With PBE, for the best-conducting or the mean polarisation, we obtain for SrSi2 (space group P6/mmm) (wavelength: 800, thickness: 10) a lowest plasmon resonance energy (max-conductivity or avg. polarization) of 12.97 eV.
Calculations on NaZrMnH6 (space group P4/nmm) with DFT (r2SCAN) yield a theoretical bandgap energy of 1.9 eV.